[PBE0-D3(BJ) on r2SCAN+rVV10 geometries] hydrogenated amorphous silicon carbide (SiC:H) with 42% H (modelled as Si40C44H60), reaction Si-H + HBr → Si-Br + H2 of one molecule with one Si-H bond, at one 1.5 Å bond picked for a low transition state, with the attacked Si bonded to 1 H and 3 C, and the leaving H to 1 Si (remark: the glass is a bond-switching model): theoretical E_LUMO − E_HOMO at Γ for the starting cell without the molecule = 4.32 eV, theoretical Eg(Γ) of the cell in the reactant complex = 4.32 eV, theoretical Γ-point band gap of the cell at the transition state = 3.56 eV, theoretical Γ–Γ gap of the periodic cell in the product configuration = 4.29 eV
[r2SCAN+rVV10] amorphous HfO2 with 6.7 OH per nm², gain peak (mostly the antisymmetric deformation of CH3 bonded to Si) in the infrared difference spectrum (after less before, reacting groups only, field normal to the surface, 20 cm-1 line width) of the step O-H* + SiMe3(NMe2) → O-SiMe3* + HNMe2, 1.2 nm² cell (remark: such values missed their lab check in r2SCAN+rVV10; one small patch, and a learned potential made the glass; the product may have lower forms): wave number (harmonic) = 1460 cm^-1